Calculated properties

Formula; Space group; System; Theory; Remark; Vacuum work function [eV]
Pd2LaCaAs2(11-20); #164; 8.6-Å-thick slab; DFT (r2SCAN); -; 4.15
ZnNiTi4(110); #123; 8.4-Å-thick slab; hybrid DFT (HSE06); doubtful: the cells may be in different spin or electronic states, so their differences needn't come from the stated change; 4.03
Ag3RhCa4(10-10); #166; 7.3-Å-thick slab; DFT-PBEsol; -; 2.93
Nb2CuSe6; -; point defect Sb_Se (site 2 of 3) in a sheet, 1/18 substitution; DFT-PBEsol; doubtful; 5.08
Zn2Ca2SiGe(11-20); #187; 6.3-Å-thick slab; DFT-PBEsol; -; 4.13
In4GeS3(100); #139; 13.9-Å-thick slab; HISS; -; 4.15
RuMnTa2(110); #123; 6.5-Å-thick slab; DFT-PBEsol; -; 4.73
Au2Pd6Zr(100); #12; 16.8-Å-thick slab; DFT-PBEsol; -; 4.91
Co8Mn(001); #139; 6.9-Å-thick slab; DFT (r2SCAN); -; 4.34
NiCo3O8; #166; sheet, layer count 1; DFT (LDA); -; 7.92
Sr3ZnIn; Cmcm; (001) surface, 8.5 Å film; DFT (r2SCAN); -; 2.93
BiAgSr(11-20); #166; 7.5-Å-thick slab; BLYP; -; 3.04
AgAuMn(110); #107; 9.4-Å-thick slab; r2SCAN+rVV10; -; 4.53
In3Sr2Ba; -; (101) film, slab thickness ca. 8 Å, Miller indices {310} referred to the underlying cubic lattice; DFT (r2SCAN); doubtful; 2.96
half-Heusler PbPtHf(110); -; 6.8-Å-thick slab; hybrid DFT (HSE06); -; 4.43
rhombohedral Ni3Se2(0001); #155; 14.2-Å-thick slab; DFT (r2SCAN); -; 5.27